Simulation summary

Ba3Fe2O5 (#71)
functional: r2SCAN meta-GGA
D_calc: 6.026 g/cm³
mean distance to the closest neighbouring atom: 2.209 angstrom
lattice parameter a: 3.870 angstrom
cell length b: 4.049 angstrom
unit cell dimension c: 21.23 angstrom
⟨d⟩ from the Fe site to its 4 NNs: 2.000 angstrom

Bi2MoO6 (#121)
functional: PBEsol+SOC
remark: doubtful
harmonic mean of the directional hole effective masses: 3.518 m₀

FeIr4AgGa2 (P4/mmm)
functional: MACE-MPA-0 (machine-learned potential)
remark: doubtful: it relaxed to a cell whose proportions differ from the given one's by over 8%
Hill shear modulus: 53.84 GPa
aggregate Young's modulus Y (VRH): 149.6 GPa
elastic stiffness coefficient c11: 311.9 GPa
elastic stiffness coefficient c12: 158.5 GPa
elastic stiffness coefficient c13: 216.7 GPa
elastic stiffness coefficient c33: 226.9 GPa

TiMoN (#109), uniaxial strain ∥ [110]: +1%
functional: r2SCAN meta-GGA
atomic volume: 12.0 Å³ per atom